First-principles data

* hexagonal TaNb3C4 (space group No. 187), neutral vacancy on the Ta sublattice (VTa), 32-atom host supercell, chemical potentials taken from the elemental phases: DFT-PBEsol energy of formation 5.00 eV
* δ-TiN, As substitutional on N (AsN), 1 of 16 replaced: DFT-PBEsol electronic DOS in a window of about ±0.4 eV centered on the Fermi energy 0.418 states/eV per atom
* hexagonal HfZr (11-20) (space group No. 187), 7.9 Å thick film: DFT-PBE work function 3.12 eV
* CaF2, (010) slab, film thickness ~8 Å: r2SCAN+D3(BJ) ionization potential (IP) 8.38 eV
* tetragonal Fe2B (space group No. 140), Co substitutional on Fe (CoFe), 1 of 16 replaced: DFT-r2SCAN electronic DOS in a window of about ±0.4 eV centered on the Fermi energy 0.483 states/eV per atom, spin polarization near E_F -46.16 %, total spin magnetic moment of the cell 35.92 μ_B, largest on-site spin moment 2.524 μ_B
* monoclinic GeSi2N4 (010) (space group No. 11), 7.4 Å thick film: PBE+D3(BJ) theoretical energy gap 1.03 eV
* orthorhombic Pb2SSe (100) (space group No. 31), 6.4 Å thick film: DFT-HSE06 ionization potential (IP) 4.73 eV
* tetragonal HfTiO4 (100) (space group No. 113), 9.4 Å thick film: DFT-PBE ionization potential (IP) 7.55 eV